Calculated properties

r²SCAN gives crystalline CdNb on top of a-HfO2 (remark: a learned potential made the glass; this method failed its lab check) an effective work function of 3.701 eV.
r²SCAN predicts that crystalline Pt on amorphous ZrO2 with 4.5 O/nm² between them (remark: a learned potential made the glass; this method failed its lab check) has an effective work function of 5.929 eV.